{"compound": "MgHgTe2", "space_group": "R3m", "system": "neutral native mercury interstitial, 28-atom simulation cell", "method": "HSE06@PBE", "calculated widest gap in the density of states around E_F [eV]": 0.927, "calculated highest occupied to lowest unoccupied eigenvalue gap [eV]": 0.927}
{"compound": "reidite (ZrSiO4)", "space_group": "I41/a", "system": "neutral Si-on-Zr antisite, 24-atom cell", "method": "DFT (r2SCAN)", "calculated widest gap in the density of states around E_F [eV]": 3.701, "calculated highest occupied to lowest unoccupied eigenvalue gap [eV]": 3.701, "experimental value": "undoped ZrSiO4 (amorphous): band gap 6.0 eV"}